{"formula": "monoclinic zirconia", "sg": "#14", "case": "V(O)–Ca(Zr) pair, charge +1, spin 1/2, on the O site with 3 Zr at a mean 2.09 Å, about C1 symmetry, nucleus: O with 2 Zr at 1.98 to 2.08 Å and 1 Ca at 2.27 Å, 2.83 Å from the atom with the most spin", "xc": "r2SCAN on HSE06 geometries", "remark": "this charge is never the stable one", "oxygen-17 quadrupole coupling constant (QCC) [MHz]": 1.53, "spin density integrated over the atom's Voronoi cell [electrons]": 0.048}